DFT results

CdMnTe2 [Cm] ([010] axis strained uniaxially by +1.2%) was studied in GGA-PBEsol, where its unit-cell parameter a equals 7.649 Å, its unit cell dimension b equals 4.572 Å, its lattice constant c equals 7.688 Å, its D_calc equals 5.516 g cm⁻³, its ⟨dNN⟩ equals 2.705 Å and its shortest center-to-vertex distance in the Mn coordination polyhedron equals 2.674 Å. Within r²SCAN, CaSrTi2O6 [Amm2] (-1% biaxial strain in the (001) plane) is found to have a unit-cell parameter a of 7.657 Å, a unit cell dimension b of 5.441 Å, a lattice constant c of 5.582 Å, a D_calc of 4.562 g cm⁻³, a ⟨dNN⟩ of 2.009 Å and a shortest center-to-vertex distance in the Ti coordination polyhedron of 1.857 Å. Within GGA-PBEsol, Ge2ZrNbO6 [Pmm2] is found to have a unit-cell parameter a of 3.966 Å, a unit cell dimension b of 7.975 Å, a lattice constant c of 4.248 Å, a D_calc of 5.259 g cm⁻³ and a ⟨dNN⟩ of 1.987 Å. Ga4Al3PAs6 [R3m] (at 3 GPa) was studied in GGA-PBEsol, where its unit-cell parameter a equals 3.938 Å, its lattice constant c equals 67.49 Å, its D_calc equals 4.619 g cm⁻³, its ⟨dNN⟩ equals 2.403 Å, its shortest center-to-vertex distance in the P coordination polyhedron equals 2.342 Å and its longest P–X distance (X = first-shell neighbor) equals 2.384 Å.